r²SCAN predicts that SrLaNiH5 (space group P21/m) has a net magnetic moment of 0.00 μB/atom.
r²SCAN predicts that ZrNb3Zn (space group P4mm) has a net magnetic moment of 0.00 μB/atom.
r²SCAN+rVV10 gives orthorhombic Ba9AgCd4Sb9 (space group Pmc21) a net magnetic moment of 0.00 μB/atom.
r²SCAN predicts that rhombohedral Hf3ON3Cl (space group R-3m) has a net magnetic moment of 0.00 μB/atom.
r²SCAN predicts that monoclinic TlBaLaSi3O9 (space group Cc) has a net magnetic moment of 0.00 μB/atom.
r²SCAN+U gives rhombohedral V3MoO6 (space group R3) a net magnetic moment of 0.00 μB/atom.
r²SCAN gives cubic Ni5Be4Si4 (space group P-43m) a net magnetic moment of 0.00 μB/atom.
r²SCAN predicts that tetragonal Sc2Ir4ZnAl (space group P4/mmm) has a net magnetic moment of 0.00 μB/atom.
r²SCAN+U gives monoclinic CoSnNb2O8 (space group C2/m) a net magnetic moment of 0.00 μB/atom.
r²SCAN predicts that rhombohedral YAgGeTe3 (space group R3m) has a net magnetic moment of 0.00 μB/atom.
r²SCAN+rVV10 predicts that trigonal NiWSe2Cl2 (space group P3m1) (remark: the magnetic order is undecided) has a net magnetic moment of 0.33 μB/atom.
r²SCAN gives orthorhombic CaGaO(BO3) (space group Ccc2) a net magnetic moment of 0.00 μB/atom.
r²SCAN predicts that monoclinic CsK3ZnO3 (space group Cc) has a net magnetic moment of 0.00 μB/atom.
GGA-PBEsol predicts that monoclinic Li2MgSc4Si8O24 (space group C2/m) has a net magnetic moment of 0.00 μB/atom.
r²SCAN+rVV10 gives tetragonal ZnB2S4 (space group I-4) a net magnetic moment of 0.00 μB/atom.
r²SCAN predicts that orthorhombic Ba3LaSi4 (space group Pmm2) (remark: the magnetic order is undecided) has a net magnetic moment of 0.08 μB/atom.
r²SCAN predicts that tetragonal WRe (space group P4/nmm) has a net magnetic moment of 0.00 μB/atom.
HSEsol gives CaScAsF2 (space group P3m1) a net magnetic moment of 0.00 μB/atom.
r²SCAN+rVV10 predicts that orthorhombic CdSiN2 (space group Pna21) has a net magnetic moment of 0.00 μB/atom.
r²SCAN+rVV10 gives Cs3AsTe3 (space group P21/m) a net magnetic moment of 0.00 μB/atom.
r²SCAN gives orthorhombic MgNbB4 (space group Immm) a net magnetic moment of 0.00 μB/atom.
r²SCAN+rVV10 gives trigonal PbAlAsO6 (space group P312) a net magnetic moment of 0.00 μB/atom.
r²SCAN+rVV10 predicts that rhombohedral Sc2GeTe (space group R-3m) has a net magnetic moment of 0.00 μB/atom.
r²SCAN gives NaCl-type GaN a net magnetic moment of 0.00 μB/atom.
vdW-DF-cx predicts that ScAsSe3 (space group R3m) has a net magnetic moment of 0.00 μB/atom.
r²SCAN predicts that rhombohedral Li2InAl (space group R-3m) has a net magnetic moment of 0.00 μB/atom.
GGA-PBEsol gives Zr2NbC2N (space group Immm) a net magnetic moment of 0.00 μB/atom.
r²SCAN+rVV10 predicts that Gd2MnIrB4 (space group P21/m) has a net magnetic moment of 1.47 μB/atom.
r²SCAN predicts that monoclinic GdAu3O6 (space group C2/m) (remark: the magnetic order is undecided) has a net magnetic moment of 0.70 μB/atom.
r²SCAN+D4 gives hexagonal MoC2 (space group P63/mmc) a net magnetic moment of 0.00 μB/atom.
HSE06+D3 gives WS2 (space group P-62c) a net magnetic moment of 0.00 μB/atom.
r²SCAN+rVV10 gives wurtzite AlSb (space group P63mc) a net magnetic moment of 0.00 μB/atom.